We ran r²SCAN+rVV10 on B-doped layered hexagonal Al0.67Sc0.33N (16.7% of cation sites, layers held flat) (clamped to the wurtzite phase's (0001) plane at -3% biaxial strain, one quasi-random Al24Sc16B8N48 cell) (remark: not checked against measurements) and found that its energy above the wurtzite film is 253.4 meV per formula unit.

When the reaction C6H6* → CHCHCHCHCHCH* on Cu(111) is calculated with harmonic transition-state theory on optB88-vdW//rev-vdW-DF2 (remark: the same calculation in rev-vdW-DF2 missed its lab check on barriers), the log10 k_fwd (s⁻¹) at 200 °C is -13.2, the log10 k_fwd (s⁻¹) at 300 °C is -8.9, the log10 k_fwd (s⁻¹) at 400 °C is -5.9, the log10 of the reverse rate constant in s⁻¹ at 300 °C is 10.8 and the log10 of the reactive sticking coefficient at 300 °C is -18.4.

We ran rev-vdW-DF2 on solid Sc(C5H7O3)3 (C5H7O3 has SMILES COC(=O)C=C(C)[O-]) (molecular crystal, space group P-1, 2 formula units per primitive cell, hypothetical packing copied from the Al analogue) and found that its mean Sc–O bond distance is 2.097 angstrom, its smallest intermolecular O–H separation is 2.45 angstrom, its smallest intermolecular C–H separation is 2.77 angstrom, its shortest intermolecular H···H distance is 2.25 angstrom and its smallest intermolecular Sc–C separation is 4.32 angstrom.

We ran r²SCAN+rVV10 on Mo_4 on O-terminated TiN(111), O filling every site of the next N layer (lowest form found, unreacted with the surface) (remark: this method missed its lab check; an idealized termination) and found that its binding energy per atom relative to isolated adatoms (positive = bound) is 0.67 eV, its binding energy of one atom to the rest of the adsorbed cluster, relative to an isolated adatom (positive if bound) is 1.50 eV, its energy per atom relative to the bulk metal is 2.66 eV, its binding energy per atom relative to free atoms (positive = bound) is 3.32 eV and its energy to split into supported clusters of 2 and 2 atoms is 2.09 eV.

We ran rev-vdW-DF2//r²SCAN+rVV10 on the etch step *ZrF4 + HCl(g) → *ZrF4-Cl + H (on 1 O) (HCl splitting its H-Cl bond) on fluorinated monoclinic ZrO2(-111), with 18.0 F per nm² (at a site with one Zr that starts bonded to O at 1.97, O at 1.99, O at 2.24, F at 2.02, F at 2.07, F at 2.16 and F at 2.36 Å, 1.33 nm² cell) (remark: not checked against measurements; the product is barely a minimum; the surface is metastable, as it has a lower form) and found that its ΔE (separated reactants → product) is 1.21 eV.

We ran rev-vdW-DF2 on cyclo[CH2CH2CH2CH2CHCH]* → cyclo[CH2CH2CH2CHCHCH]* + H* on Ir(111) (remark: this method missed its lab check) and found that its reaction barrier measured from the adsorbed reactant is 0.34 eV and its saddle-point energy with respect to the gaseous reactant is -1.03 eV.

When a Zn-site vacancy paired with Sn at the Zn position (V_Zn–Sn_Zn) in wurtzite ZnO (charge 0, atom: O with 3 Zn at 1.88 to 1.89 Å, 2.1 Å from the defect) is calculated with PBEsol ΔSCF on r²SCAN geometries (remark: such values missed their lab check), the binding-energy shift of the O 1s photoemission peak from its position in the defect-free material is -1.16 eV.

We ran B2GP-PLYP-D3(BJ)//ωB97X-D3(BJ) on gaseous SnCl2(OtBu) (name: (tert-butoxo)dichlorotin) (remark: not checked against measurements; the ion is at best metastable) and found that its IE_ad is 7.96 eV.

We ran rev-vdW-DF2 on the HI(a) → H(a) + I(a) dissociation step on the Al-terminated (001) facet of θ-CuAl2 and found that its I-H bond length in the transition state (breaking bond) is 1.79 angstrom, its ν_imag of the transition state (magnitude, slab frozen) is 65 cm^-1, its net adsorbate charge at the transition state from Bader analysis is -0.30 e and its ZPE(TS) − ZPE(reactant state) is -0.07 eV.

We ran DLPNO-CCSD(T)/CBS//B3LYP-D4 plus ωB97M-V/SMD solvation on the aqueous oxidation of the Si-H bond of SiH(SiH3)2-H (a cluster model of silicon) by H2O2 with F⁻ (3 further explicit waters, etchant at 1 mol/L, its parts already together, an alternative to the lowest path found, multistep oxidation) (remark: this method missed its lab check) and found that its activation free energy at 25 °C (largest rise from the reactants or any earlier minimum) is 128.0 kJ mol⁻¹.

We ran PBEsol ΔSCF on r²SCAN+rVV10 geometries on a C atom (in CH3; bonded to 3 H, and to Si of the surface) of reacted HfCp2Me2 (split into C11H13ClHf (with Cl from the slab, with no bond to the surface) and CH3 (on Si)) on Si(100)-(2×1), with one Cl on each dimer atom (coverage 0.85 per nm²) (remark: its lab check passed, but had no case like this; other products may be lower) and found that its binding energy Eb of the carbon 1s level with respect to the vacuum level of the surface without adsorbates (calibrated to one measured line) is 289.03 eV.

When the aqueous oxidation of the Si-H bond of Si(OSiH3)2(SiH3)-H (a cluster model of silicon's native oxide) by H2O2 (3 further explicit waters, etchant at 1 mol/L, multistep oxidation) is calculated with PBE0-D3(BJ)/SMD//B3LYP-D4 (remark: this method missed its lab check; the change with temperature is unreliable), the common logarithm of the transition-state theory (TST) rate per bond per second in 1 molar etchant at 80 °C is -2.7.

We ran ωB97M-V//ωB97X-D3(BJ) on gas-phase elimination of atomic chlorine from InCl(AsH3)⁺ yielding In(AsH3)⁺ (remark: not checked against measurements) and found that its energy of dissociation at 0 K is 1.40 eV.

When As on Si's site next to a vacancy of O in alpha-quartz SiO2 (P3221) (in its lowest form at each charge) is calculated with DD-r²SCAN (remark: the supercell may bias an open shell's anisotropy; not checked against measurements), the lowest principal elastic dipole moment at charge 0 (positive sign: defect expands the lattice) is -2.5 eV, the middle principal value of the elastic dipole tensor Pij at q = 0 (positive = expands the crystal) is -1.4 eV and the maximum eigenvalue of the elastic dipole tensor Pij for q = 0 (positive = expansive) is 3.0 eV.

When F in an interstitial position paired with vanadium at the Si position in 4H-SiC (P63mc, hexagonal) (4H polytype, charge +2, Cs symmetry, atom: the defect's F, with 1 C and 1 V as neighbours) is calculated with HSE06 at r²SCAN's lattice, the Einstein frequency along the stiffest axis (all other atoms fixed) is 782 cm^-1.

When GaMe3 adsorbed on bare MgO(100) (coverage 0.71 per nm², intact) is calculated with ωB97M-V//r²SCAN+rVV10 (remark: not checked against measurements), the adsorbate binding energy Eb (more negative = stronger binding) is -1.38 eV.

When Cr at the Hf position (Cr_Hf) in monoclinic HfZrO4 (Pc, monoclinic) (an ordered alloy, in its lowest form at each charge) is calculated with DD-r²SCAN (remark: the supercell may bias an open shell's anisotropy; not checked against measurements), the slope of the defect formation energy versus biaxial strain in the (001) plane (tensile positive) for charge state 0 is 41 meV/% and the strain coefficient of the formation energy for uniaxial stress along [100], tension positive, charge state q = 0 is -26 meV/%.

We ran HISS on a-HfO2/a-Al2O3 interface with a nearby oxygen vacancy (1.0 Å into the amorphous Al2O3 from interface 2, at a site bonded to 2 Al + 1 Hf) (remark: one site in one model; a metastable level in HSE06; not converged with the cell's size; a lower structure may be missing; the same calculation in HSE06 missed its lab check) and found that its ε(+2/+1) − E_VBM, a-HfO2 is 4.81 eV.

We ran r²SCAN+rVV10 on a Si atom (in H7NSi3; bonded to 2 H and N, and to Si and Ni of the surface) of reacted trisilylamine (split into H7NSi3 (on Ni and Si), H (on Si) and H (on Ni)) on pristine (010) facet of Pnma NiSi (smallest lattice constant b) (coverage 0.89 per nm²) (remark: the thin slab distorts; the surface is metastable, as it has a lower form; other products may be lower) and found that its min. Si-H bond distance is 1.49 angstrom, its longest Si–H bond is 1.61 angstrom, its bond length d(Si-N) is 1.84 angstrom, its silicon–silicon bond length to the surface is 2.37 angstrom, its Si–Ni bond length to the surface is 2.54 angstrom and its Δz above the uppermost heavy atom of the adsorbate-free surface is 1.7 angstrom.

We ran r²SCAN on the Σ21 (111) twist grain boundary in fcc Ag and found that its largest cavity radius, center to nearest nucleus is 2.08 angstrom.

When an O atom (bonded to 3 In; 3.71 Å from the defect) at an O vacancy (charge 0; the missing O was bonded to 1 In, 1 Ga and 1 Zn; nearest metals Zn at 1.6 Å, Ga at 1.8 Å, In at 2.5 Å, Zn at 2.6 Å and In at 3.1 Å) in low-density a-InGaZnO4 model with ρ = 5.24 g·cm⁻³ is calculated with r²SCAN (remark: not checked against measurements; a learned potential made the glass; with the core hole its sign may differ), the initial-state O 1s core-level binding energy shift relative to the O average in the defect-free film is -0.71 eV and the initial-state O 1s core-level shift (CLS) from the same atom's binding energy in the pristine structure is 0.03 eV.

When the gas-phase dissociation InMe2(SiMe3)⁻ → InMe(SiMe3) + CH3⁻ is calculated with ωB97M-V//ωB97X-D3(BJ) (remark: not checked against measurements), the energy of dissociation at 0 K is 3.08 eV.

When the etch reaction MgCl2(s) + PEt3(g) → MgCl2(PEt3)(g) of bulk MgCl2 (R-3m) is calculated with rev-vdW-DF2//r²SCAN+rVV10 (remark: only r2SCAN+rVV10 has a lab check's verdict), the overall reaction energy per atom removed is 1.25 eV.

We ran RPBE//rev-vdW-DF2 on Ta(HI)NI2 on N-terminated ε-TaN(10-11) (remark: the same calculation in rev-vdW-DF2 missed its lab check; some starts fell apart, so it may be short-lived) and found that its formation energy (reference phases: Ta(s), HI(g), NH3(g), H2(g)) is -4.30 eV.